Computed values

[r2SCAN meta-GGA] La11In6Ge4 (I4/mmm): mean Bader basin volume (La) = 25.8 Å³, mean Bader basin volume (In) = 35.3 Å³, mean Bader basin volume (Ge) = 35.1 Å³